Calculated properties

Within r2SCAN, C replacing Si complexed with a H interstitial defect in beta-Si3N4 (charge -1, Cs symmetry, local vibrational mode: the highest of 4 found about its light atoms, mainly a stretch of C-H) (remark: the defect has a further local mode, which wasn't calculated) is found to have a kinetic energy distribution (KED) fraction for the H atom in the defect of 0.92, a kinetic energy distribution (KED) fraction for the C atom in the defect of 0.08 and an angle between the c axis and the displacement of the defect H atom of 90 deg.
Within r2SCAN, a native Si interstitial in 4H-SiC (4H polytype, charge -2, C1 symmetry, local vibrational mode: the highest of 4 found about its light atoms, mostly of atoms other than the defect's Si) (remark: further local modes may be missing; may lie within the host's longitudinal optical band) is found to have a kinetic energy fraction of the mode localized on a C neighbor at 1.89 Å from the defect Si of 0.46, a mode kinetic energy fraction on the larger contributor of 2 nearby C atoms of 0.08, a fraction of the mode's kinetic energy on a nearby C atom (smaller contribution of 2 such atoms) of 0.08, a squared amplitude of the normalized mass-weighted eigenvector on a Si atom close to the defect of 0.07, a kinetic energy fraction of the mode localized on a C neighbor at 1.82 Å from the defect Si of 0.05 and a fraction of the mode's kinetic energy on one Si atom 2.38 Å from the defect Si atom of 0.03.
C replacing Al complexed with an O vacancy in alpha-Al2O3 (charge +3, C1 symmetry, local vibrational mode: the 2nd highest of 3) was studied in r2SCAN, where its kinetic energy distribution (KED) fraction for the C atom in the defect equals 0.74, its modal KE fraction (O neighbour, 1.30 Å from defect C) equals 0.14, its modal KE fraction (O neighbour, 1.29 Å from defect C) equals 0.10 and its angle between the c axis and the displacement of the defect C atom equals 89 deg.
Within r2SCAN, a C interstitial defect complexed with an O interstitial defect in diamond cubic Si (Fd-3m, no. 227) (charge +1, Cs symmetry, local vibrational mode: the highest of 4) is found to have a kinetic energy distribution (KED) fraction for the C atom in the defect of 0.84, a kinetic energy fraction of the mode localized on a Si neighbor at 1.80 Å from the defect C of 0.07, a kinetic energy fraction of the mode localized on a Si neighbor at 1.79 Å from the defect C of 0.03, a kinetic energy distribution (KED) fraction for the O atom in the defect of 0.03, a kinetic energy fraction of the mode localized on a Si neighbor at 1.77 Å from the defect O of 0.02 and a tilt of the defect C atom's oscillation direction away from ⟨111⟩ of 15 deg.